{"formula": "ScInGaN3", "sg": "P3m1", "xc": "MACE-MPA-0 (machine-learned potential)", "enthalpy of formation [eV/atom]": -0.55}
{"formula": "Nb3Cu2AuZn6", "sg": "Cmmm", "xc": "LDA", "remark": "doubtful: it includes the strain energy of another functional's geometry", "enthalpy of formation [eV/atom]": -0.11}
{"formula": "Li2TlBiO4", "sg": "I-42m", "xc": "PBEsol", "enthalpy of formation [eV/atom]": -1.31}
{"formula": "TlYSTe", "sg": "R3m", "xc": "r²SCAN", "enthalpy of formation [eV/atom]": -1.47}
{"formula": "InCuBeSe3", "sg": "Cm", "xc": "r2SCAN+D4", "remark": "doubtful: it includes the strain energy of another functional's geometry", "enthalpy of formation [eV/atom]": -0.65}
{"formula": "GaSc3O", "sg": "Pm-3m", "xc": "WC", "enthalpy of formation [eV/atom]": -1.62}
{"formula": "SnGaInLa", "sg": "Pmmm", "xc": "SCAN+rVV10", "remark": "doubtful: it includes the strain energy of another functional's geometry", "enthalpy of formation [eV/atom]": -0.62}
{"formula": "Ta3AsP2", "sg": "P-6m2", "xc": "mBEEF", "enthalpy of formation [eV/atom]": -0.77}
{"formula": "scheelite-type lutetium arsenate", "xc": "r2SCAN+D3(BJ)-ATM", "enthalpy of formation [eV/atom]": -2.62}
{"formula": "Ga2AlB3N2P4", "sg": "Cm", "xc": "PBEsol", "enthalpy of formation [eV/atom]": -0.34}
{"formula": "Zr4PtCu", "sg": "Cmmm", "xc": "PBEsol", "enthalpy of formation [eV/atom]": -0.43}
{"formula": "NbPtIr4", "sg": "F-43m", "xc": "HSE06", "enthalpy of formation [eV/atom]": -0.01}
{"formula": "GaMg3O", "sg": "Pm-3m", "xc": "AM05", "enthalpy of formation [eV/atom]": -0.96}
{"formula": "ordered PdTe0.75Se1.25", "sg": "P3m1", "xc": "r2SCAN+SOC", "enthalpy of formation [eV/atom]": -0.32}
{"formula": "GaAgZnTe3", "sg": "Cm", "xc": "LDA", "enthalpy of formation [eV/atom]": -0.28}
{"formula": "Au5AgPt2", "sg": "I4/mmm", "xc": "PET-OMAD-S (machine-learned potential)", "enthalpy of formation [eV/atom]": 0.02}
{"formula": "Co2MoTa", "sg": "Pmmm", "xc": "MACE-MPA-0 (machine-learned potential)", "enthalpy of formation [eV/atom]": -0.02}
{"formula": "Pd2PtTi", "sg": "Cmcm", "xc": "r²SCAN", "enthalpy of formation [eV/atom]": -0.77}
{"formula": "MnCuAgSiTe4", "sg": "I-4", "xc": "r2SCAN+rVV10", "enthalpy of formation [eV/atom]": -0.19}
{"formula": "Cs2MgI3Cl", "sg": "Immm", "xc": "PBEsol", "enthalpy of formation [eV/atom]": -1.66}
{"formula": "Al2AgPd", "sg": "P4/mmm", "xc": "PET-OMat-S (machine-learned potential)", "enthalpy of formation [eV/atom]": -0.46}
{"formula": "MgCaSe2", "sg": "C2/m", "xc": "r2SCAN+D3(BJ)", "remark": "doubtful: it includes the strain energy of another functional's geometry", "enthalpy of formation [eV/atom]": -1.78}
{"formula": "YLuTa2O8", "sg": "C2", "xc": "PBEsol", "enthalpy of formation [eV/atom]": -3.31}
{"formula": "PtLaSb", "sg": "P3m1", "xc": "PET-MAD-S 1.6 (machine-learned potential)", "remark": "doubtful", "enthalpy of formation [eV/atom]": -1.30}
{"formula": "LaYCu2", "sg": "Amm2", "xc": "WC", "remark": "doubtful: it includes the strain energy of another functional's geometry", "enthalpy of formation [eV/atom]": -0.18}
{"formula": "Ti3B4", "sg": "Immm", "xc": "WC", "remark": "doubtful: it includes the strain energy of another functional's geometry", "enthalpy of formation [eV/atom]": -0.97}
{"formula": "MgSc2Sn", "sg": "P4/mmm", "xc": "PET-OMAD-S (machine-learned potential)", "enthalpy of formation [eV/atom]": -0.47}
{"formula": "Hf3GeC", "sg": "Cmcm", "xc": "optB88-vdW", "remark": "doubtful: it includes the strain energy of another functional's geometry", "enthalpy of formation [eV/atom]": -0.84}
{"formula": "ordered Hf1.5Ti1.5Fe2Ni", "sg": "I4/mmm", "xc": "r²SCAN", "enthalpy of formation [eV/atom]": -0.19}
{"formula": "Sn3HfS6Se2", "sg": "C2/m", "xc": "AM05", "remark": "doubtful: it includes the strain energy of another functional's geometry", "enthalpy of formation [eV/atom]": -0.59}
{"formula": "AlYAg", "sg": "P63/mmc", "xc": "r²SCAN", "enthalpy of formation [eV/atom]": -0.44}
{"formula": "Ru4Ni2AlGa5", "sg": "I4mm", "xc": "PET-OMat-S (machine-learned potential)", "enthalpy of formation [eV/atom]": -0.37}